Computed values

[PBEsol] Pd7AuNi4Zn4 (Amm2), middle pair (remark: doubtful: the cells may differ in a second way, such as a distortion that only some of them made, so their differences needn't come from the stated change): binding energy Eb of the defect pair (negative for attraction) = 0.005 eV